formula; symmetry; method; remark; result
Ba2AlSbO6; Fm-3m, No. 225; PBEsol; doubtful; calculated minimum vertical band gap 1.531 eV
InTe2; P-3m1, No. 164; LDA; doubtful: it includes the strain energy of another functional's geometry; energy per atom referenced to the Cmcm structure 34.06 meV/atom